formula  symmetry  method  result
Sc$_5$CoRu$_4$  P4/mmm  DFT (r2SCAN)  average QTAIM atomic volume of Sc 10.2 Å³; average QTAIM atomic volume of Co 19.8 Å³; average QTAIM atomic volume of Ru 22.7 Å³
YAg$_6$F$_{12}$  R$\bar{3}$  DFT (r2SCAN)  average QTAIM atomic volume of Ag 17.7 Å³; average QTAIM atomic volume of Y 12.3 Å³; average QTAIM atomic volume of F 14.3 Å³
BaZnTiF$_7$  P2$_1$/c  r²SCAN+U  average QTAIM atomic volume of Ba 23.5 Å³; average QTAIM atomic volume of Zn 8.5 Å³; average QTAIM atomic volume of Ti 8.0 Å³; average QTAIM atomic volume of F 13.4 Å³
MoCoRu$_2$  P4/mmm  DFT (r2SCAN)  average QTAIM atomic volume of Mo 12.7 Å³; average QTAIM atomic volume of Co 11.0 Å³; average QTAIM atomic volume of Ru 14.7 Å³
Sc$_3$FeGa$_3$Ge$_2$  P$\bar{6}$2m  DFT (r2SCAN)  average QTAIM atomic volume of Sc 11.5 Å³; average QTAIM atomic volume of Fe 16.3 Å³; average QTAIM atomic volume of Ga 17.3 Å³; average QTAIM atomic volume of Ge 24.8 Å³
WSeS  P$\bar{3}$m1  r²SCAN+rVV10  average QTAIM atomic volume of W 13.4 Å³; average QTAIM atomic volume of Se 23.2 Å³; average QTAIM atomic volume of S 21.5 Å³
ZnIn$_2$S$_4$  P2/m  r²SCAN+rVV10  average QTAIM atomic volume of Zn 13.4 Å³; average QTAIM atomic volume of In 16.7 Å³; average QTAIM atomic volume of S 28.3 Å³
LaPd$_4$Sb$_2$  P4$_2$/mnm  DFT (r2SCAN)  average QTAIM atomic volume of La 21.9 Å³; average QTAIM atomic volume of Pd 18.3 Å³; average QTAIM atomic volume of Sb 22.3 Å³